DFT results

BEEF-vdW gives Pd substituting for Co in Ta2Co (I4/mcm) (1 in 8) (remark: doubtful: the average over energy may be far from the value at the Fermi level itself, and can even change the other way) an electronic density of states near the Fermi level (within about 0.4 eV) of 0.931 states/eV per atom.

HSE06 hybrid DFT predicts that the (11-20) facet of cesium dibromoiodide (CsIBr2) (R-3m, #166) (t_film = 12.8 Å) has a computed bandgap of 3.0 eV.

OFR2 predicts that Zr2WTi2C5 (R-3m) has an electronic density of states near the Fermi level (within about 0.4 eV) of 0.243 states/eV per atom.

r2SCAN+SOC gives Zn-site Hg (HgZn) (next to 8 Hf, 1 Pt and 5 Zn) in Hf5PtZn4 (P4/mmm, #123) (1 out of 16) an electronic density of states near the Fermi level (within about 0.4 eV) of 0.532 states/eV per atom.

TM gives a sheet of NbWS3Se (Pm) (1 layer) (remark: doubtful: it includes the strain energy of another functional's geometry) a ΔH_f of -0.9 eV atom⁻¹.

BEEF-vdW gives Pb-site Bi (BiPb) in Pb2CdS2Se (I4/mmm, #139) (1 out of 10) (remark: doubtful: it includes the strain energy of another functional's geometry) a substitution energy of 0.8 eV.

GGA-PBEsol gives O-site P (PO) (3-fold site) in tilasite (CaMgAsO4F) (6.25% P-doped) a total spin magnetic moment of the cell of 1 μB and a largest single-site spin moment (m_max) of 0.379 μB.

r2SCAN meta-GGA predicts that the Mn3Co4Ga (100) surface (I4/mmm, #139) (t_film = 6.0 Å) has a computed bandgap of 0.0 eV.